When gaseous GeMe3(OPh)⁻ (doublet, anion of: trimethyl(phenoxy)germane) is calculated with ωB97X-D3(BJ) (remark: the ion is at best metastable), the largest ∠C–Ge–O is 165 °.

When gaseous GeMe3(OSiH3)⁺ (doublet, cation of: trimethyl(siloxy)germane) is calculated with ωB97X-D3(BJ), the largest ∠C–Ge–O is 116 °.